Within RPBE, interfacial Fe in the Cu(111)/Ta-TaN(0001) coincidence interface (Ta-terminated TaN, WC structure type) (solute coverage 1 atom per 0.66 nm², 4:3 coincidence cell, 30° rotation, TaN strained -0.6% and -0.6%) (remark: not checked against measurements; an idealized interface, with no sites tried inside the TaN) is found to have a solute binding energy at the most stable site relative to a substitutional site in bulk Cu, negative if bound of -0.45 eV.